Compound	Space group	Theory	Remark	Enthalpy of formation [eV/atom]	observed
Mg2Cd3O5	I4/mmm, no. 139	mBEEF	doubtful: it includes the strain energy of another functional's geometry	-1.77	-
YZnSn2	P4/nmm, no. 129	DFT (PBEsol)	-	-0.53	-
Al2O3 (aluminium oxide)	P6_3/mmc, no. 194	MACE-MPA-0 (machine-learned potential)	-	-3.08	Al2O3 (phase not stated): formation enthalpy = -1676 kJ/mol (298.15 K)
BaTiAs2	P6_3/mmc, no. 194	PET-OMat-S (machine-learned potential)	-	-0.86	-
L21 CeAu2In	-	r2SCAN meta-GGA	-	-0.73	-
In5PAs3Sb	Imm2, no. 44	PET-MAD-S 1.6+D3(BJ) (machine-learned potential)	-	-0.32	-
InGa5PAs5	Pmm2	r2SCAN meta-GGA	-	-0.44	-
WNbC2	R3m, no. 160	PET-OMat-S (machine-learned potential)	-	-0.17	-
Rh3As2	P-3m1	RPA@r2SCAN	doubtful: it includes the strain energy of another functional's geometry	-0.28	-
AgC2S2O6F6 (silver(II) triflate)	P-1, no. 2	r2SCAN+D3(BJ)	-	-1.38	-
Pb4ZnSe2Te3	R3m	DFT (PBEsol)	-	-0.37	-
HfZr3Zn2N2	Cm	r2SCAN meta-GGA	-	-1.08	-
Ta4Nb3	P6/mmm	rSCAN	doubtful: it includes the strain energy of another functional's geometry	0.13	-
Sc2Se	P6_3/mmc, no. 194	PET-MAD-S 1.6 (machine-learned potential)	-	-1.14	-
RuPtO4	Cmmm, no. 65	HSE06 hybrid DFT	-	-0.71	-
TaNbPd3	Cmcm, no. 63	AM05	doubtful: it includes the strain energy of another functional's geometry	-0.34	-
Sc4Cu3	R-3m, no. 166	r2SCAN meta-GGA	-	-0.16	-
Sc4InSiC2	P-6m2, no. 187	r2SCAN meta-GGA	-	-0.70	-
CoCu2In2	P3m1	optPBE-vdW	-	0.13	-
ScRu6P4	P-6m2, no. 187	HSE06 hybrid DFT	doubtful: it includes the strain energy of another functional's geometry	-0.94	-
TaCoGe	P6_3mc, no. 186	HSE06 hybrid DFT	-	-0.28	-
LiCaP	P4/nmm	PET-MAD-S 1.6 (machine-learned potential)	-	-1.18	-
Hf5ZrRh4Cu2	I4/mmm, no. 139	r2SCAN meta-GGA	-	-0.62	-
CsLaZnTe3	Cmcm, no. 63	SevenNet-l3i5 (machine-learned potential)	-	-1.18	-